Computed values

Crystal, Functional, Remark, Result
reaction IrCp(CO)2* + H* → Ir(CO)2* + CpH* on Al/Ir-terminated IrAl(110), rev-vdW-DF2, a much lower path may exist; DFT didn't follow the whole path, Ir-C bond length in the transition state (breaking bond) 2.48 angstrom; C-H bond length in the transition state (forming bond) 1.54 angstrom; modulus of the imaginary harmonic frequency of the transition structure on a rigid slab 814 cm⁻¹; net Bader charge on the adsorbate in the activated complex -1.01 e; zero-point energy correction to the forward activation energy -0.03 eV
reaction Ir(cyclo[CCH2CH2CHCHCH2CH2CH])(Cp)* → Ir(Cp)* + cyclo[CCH2CH2CHCHCH2CH2CH]* on Ir(211), rev-vdW-DF2, "the barrier may be far too high, as the path may not begin at the reactant's lowest pose", Ir-C bond length in the transition state (breaking bond) 2.51 angstrom; modulus of the imaginary harmonic frequency of the transition structure on a rigid slab 118 cm⁻¹; net Bader charge on the adsorbate in the activated complex -0.15 e; zero-point energy correction to the forward activation energy -0.03 eV